Formula  Symmetry  Method  Refractive index at long wavelengths  Electronic permittivity  Refractive index at 589 nm  Birefringence at long wavelengths  Birefringence at 589 nm  Abbe number
C5H4AgF3N2O3S  C2/c  r²SCAN+rVV10 shifted to the HSE06 gap  1.67  2.79  1.70  0.174  0.194  30